[r2SCAN+D4] HfTe in P4/nmm: formation enthalpy = -0.79 eV atom⁻¹